First-principles data

When half-Heusler ZrCoBi (100) with a cubic LaCd (100) overlayer is calculated with r²SCAN+rVV10, the shortest nearest-neighbor distance across the interface is 2.24 Å and the potential step due to the interface dipole is -0.52 eV.

When P-6m2 GaSe(0001) on Fd-3m Si(111) is calculated with r²SCAN+rVV10, the shortest nearest-neighbor distance across the interface is 3.39 Å.